First-principles data

formula, symmetry, method, result
Ge3PtTe4Y8, "R-3m, #166", r2SCAN+rVV10, field gradient Vzz (Ge) 1.42 ×10²¹ V/m²; field gradient's asymmetry (Ge) 0.93; quadrupole coupling size (Ge) 6.72 MHz; highest NQR line (Ge) 1.04 MHz
CaMg3Zn3, "P21/m, #11", r2SCAN meta-GGA, field gradient Vzz (Ca) 1.14 ×10²¹ V/m²; field gradient's asymmetry (Ca) 0.28; quadrupole coupling size (Ca) 1.13 MHz; highest NQR line (Ca) 0.240 MHz
Dy-124 (Ba2Cu4DyO8), -, r2SCAN meta-GGA, field gradient Vzz (Ba) 10.5 ×10²¹ V/m²; field gradient's asymmetry (Ba) 0.63; quadrupole coupling size (Ba) 59.7 MHz; highest NQR line (Ba) 31.8 MHz
BNi6Sn2, "Fm-3m, #225", r2SCAN meta-GGA, field gradient Vzz (Ni) -1.23 ×10²¹ V/m²; field gradient's asymmetry (Ni) 0.00; quadrupole coupling size (Ni) 4.83 MHz; highest NQR line (Ni) 2.41 MHz; field gradient Vzz (Sn) 0.00 ×10²¹ V/m²; field gradient Vzz (B) 0.00 ×10²¹ V/m²